Computed values

[an optimally tuned hybrid (PBE-based)] CuInSnS4 (Imma): tuned share of exact exchange at short range = 22.0 %, spread of the Wannier function that it's tuned on = 2.53 Å²